We ran BLYP on Y3NiZn2Al3 (10-10) in P-62m, hexagonal (6.0 Å film) and found that its calculated VBM–CBM gap is 0.00 eV.